Computed values

Se3 V2 (space group C2/m, monoclinic) was studied in hybrid DFT (HSE06), where its computed band gap of the monolayer equals 0.66 eV.
Within DFT (r2SCAN), the (010) surface of TmWO4Cl (space group P-1) (ending in Cl over O, from the bulk band edges) (remark: 4f levels left out) is found to have a valence band maximum below the vacuum level of 8.45 eV.
Within DFT (r2SCAN), the (0001) surface of NiAs-type PtBi (space group P63/mmc) (ending in half a plane of Bi over Pt) is found to have an out-of-plane displacement of outer bismuth atoms (positive away from the slab centre) of -0.04 Å.
Within r²SCAN+U, the (0001) facet of Ba3 Mn1 Nb2 O9 (space group P-3m1, trigonal) (half a layer of Mn termination above Ba) is found to have a surface energy per unit area of 1.06 J m-2.
Within DFT (r2SCAN), the (001) surface of Ni3Cu (space group C2/m) (ending in half a plane of Cu over Ni) is found to have a scalar surface stress ½ Tr f (positive if tensile) of 1.7 N/m.
Aluminum dissolved at low concentration in Ga1 Hf2 (space group I4/mcm, tetragonal) was studied in DFT (r2SCAN) (remark: it replaces Ga), where its solution energy E_sol at solute saturation equals 0.11 eV and its ΔV equals 1.7 Å³ per solute atom.
Within DFT (r2SCAN), the (0001) facet of hexagonal NiTe (half a layer of Te termination above Ni) is found to have a site-projected magnetic moment of the outermost Ni atoms of 0.11 Bohr magnetons.
The Cu self-interstitial in Bi1 Cu1 O2 (space group P2_1/m, monoclinic) (optimal growth conditions for forming the defect) was studied in r²SCAN+rVV10 with HSE06 band edges, where its formation energy in the +1 charge state with the Fermi level at the valence band maximum equals 0.58 eV and its formation energy in the -1 charge state with the Fermi level at the valence band maximum equals 3.32 eV.
Interstitial K in monoclinic ZrO2 (space group P21/c) was studied in r²SCAN with HSE06 band edges (remark: further charges may be stable), where its FWHM at 300 K of the luminescence from hole capture by a centre of charge 0 equals 0.51 eV.
A Ga-on-Cu antisite in As2 Cu1 Ga3 Se2 (space group P-4m2, tetragonal) (optimal growth conditions for forming the defect) was studied in r²SCAN with HSE06 band edges (remark: further charges may be stable), where its defect formation energy E^f for a mid-gap Fermi level equals 0.75 eV.
Within r²SCAN+U, a neutral Co vacancy in BaCo(PO4)2 (space group C2/m) (Co-rich) is found to have a variation of the total magnetic moment of 3 Bohr magnetons.
Within DFT (r2SCAN), Ca interstitial migration in zinc-blende InP (+2 charge state) is found to have an E_mig for diffusion in three dimensions of 1.35 eV.
Within r²SCAN+rVV10, the (013) surface of Ba2ZnS3 (space group Pnma) (ending in Zn over Ba) is found to have a surface energy per unit area of 0.53 J m-2.
Cl incorporated on the O sublattice in Ba1 Mo1 O6 Se1 (space group P2_1/c, monoclinic) (at (0.49, 0.15, 0.33) on a 4e lattice site) was studied in r²SCAN with HSE06 band edges (remark: further charges may be stable), where its FWHM at 300 K of the luminescence from hole capture by a centre of charge -1 equals 0.58 eV.
The Ga self-interstitial in monoclinic Ga2Se3 (optimal growth conditions for forming the defect) was studied in r²SCAN with HSE06 band edges, where its defect formation energy E^f for a mid-gap Fermi level equals 2.01 eV.
Within r²SCAN+rVV10 with HSE06 band edges, Dy1 Rb1 S2 (space group R-3m, rhombohedral) is found to have a p-type limit of EF − EV of -0.15 eV and an n-type pinning energy below the conduction band minimum of -0.93 eV.
Within DFT (r2SCAN), the (010) surface of Y2Ti3Si4 (space group P21/c) (ending in YTi over Si) is found to have a site-projected magnetic moment of the outermost Ti atoms of 0.89 Bohr magnetons.
The (100) facet of Co8 Ge1 (space group I4/mmm, tetragonal) (half a layer of Co2Ge termination above Co) was studied in DFT (r2SCAN), where its site-projected magnetic moment of the outermost Co atoms equals 1.99 Bohr magnetons.
Within DFT (r2SCAN), a neutral vacant Ag site in Ag1 S3 Ta1 (space group Cmcm, orthorhombic) (Ag-rich regime) is found to have a formation energy before geometry optimization of 0.68 eV and a variation of the total magnetic moment of 0.0 Bohr magnetons.
A vacant O site in K3 Na1 O6 Th2 (space group C2/c, monoclinic) (8f site, fractional coordinates 0.15, 0.27, 0.65) was studied in r²SCAN with HSE06 band edges (remark: further charges may be stable), where its transition level ε(+2/+1) measured from the VBM equals 2.41 eV, its transition level ε(+2/+1) measured down from the CBM equals 2.85 eV, its transition level ε(+1/0) measured from the VBM equals 4.08 eV and its transition level ε(+1/0) measured down from the CBM equals 1.19 eV.
Within r²SCAN+rVV10 with HSE06 band edges, N incorporated on the O sublattice in AgVO3·H2O (space group Pnma, orthorhombic) (Wyckoff position 4c at (0.12, 0.25, 0.95), growth conditions giving the defect its lowest formation energy) is found to have a formation energy in the 0 charge state with the Fermi level at the valence band maximum of 3.63 eV and a formation energy in the -1 charge state with the Fermi level at the valence band maximum of 5.10 eV.
Cl on O's site in SrB2O4 (space group Pbcn) (site 8d at 0.09 0.24 0.59, in the growth that favours it most) was studied in r²SCAN with HSE06 band edges, where its defect formation energy E^f for a mid-gap Fermi level equals 2.73 eV.
The (100) facet of As3 Sb1 Sn2 Zn2 (space group C2, monoclinic) (half a layer of SbAs termination above ZnSn, from the bulk band edges) was studied in hybrid DFT (HSE06), where its valence band maximum below the vacuum level equals 4.99 eV.
Within r²SCAN+rVV10, Ag3 Cs1 Se2 (space group C2/m, monoclinic) is found to have an energy above the hull (EAH) of 0.0 meV atom⁻¹, a cohesive energy (E_coh) of 3.15 eV atom⁻¹ and a density of 6.65 g/cm³.
Within DFT (r2SCAN), the (10-11) facet of Sc6 Y1 Zr1 (space group P-6m2, hexagonal) (2 Sc termination above 2 Sc and ScZr) is found to have a work function Φ of 2.95 eV.
Within DFT (r2SCAN), vacancy-assisted diffusion of substitutional Si on Ta sites in rock-salt TaC (space group Fm-3m, cubic) (remark: The lowest form has the vacancy as far from the guest as the definition allows, so they may repel, and be kept together only by the definition) is found to have a barrier to long-range migration in three dimensions of 4.30 eV and a highest saddle-point energy for solute jumps of 1.22 eV.
A Zn interstitial defect in ZB GaAs was studied in r²SCAN with HSE06 band edges, where its 0–0 transition energy for hole capture starting from charge state +1 equals 0.82 eV, its E_rel (h⁺ capture at q = +1) equals 0.12 eV, its PL peak position for radiative hole capture by the +1 charge state equals 0.70 eV and its FWHM at 300 K of the luminescence from hole capture by a centre of charge +1 equals 0.19 eV.
Dilute B incorporated on the Ge sublattice in Heusler Co2FeGe (space group Fm-3m, cubic) was studied in DFT (r2SCAN) (remark: with a chemical potential of -0.39 eV for the replaced atom), where its heat of solution with respect to the pure elemental solute equals 0.96 eV.
The (001) facet of Ga1 N2 Zr4 (space group Cmcm, orthorhombic) (ZrGa termination above Zr and, on the other side, Zr termination above N) was studied in DFT (r2SCAN), where its average surface energy of the two slab faces equals 2.05 J m-2 and its mean surface stress (fxx + fyy)/2 (tension positive) equals 3.2 N/m.
Within r²SCAN+rVV10 with HSE06 band edges, a vacant H site in C4H4BrN2NaO3 (space group C2/c, monoclinic) (Wyckoff position 8f (0.21, 0.04, 0.23), chemical potentials set by the host's decomposition products) is found to have a defect formation energy E^f for a mid-gap Fermi level of 0.28 eV.
Within r²SCAN with HSE06 band edges, Tb incorporated on the Mg sublattice in wadsleyite (Mg2SiO4) (space group Imma, orthorhombic) (at (0, 0.25, 0.03) on a 4e lattice site) (remark: further charges may be stable) is found to have a non-4f unpaired-electron count for net charge +1 of 0.00 and a non-4f unpaired-electron count for net charge 0 of 1.
Within DFT (r2SCAN), the (10-10) surface of CeAuGe (space group P63mc) (ending in half a plane of Ce over AuGe) is found to have an out-of-plane displacement of outer cerium atoms (positive away from the slab centre) of -0.29 Å.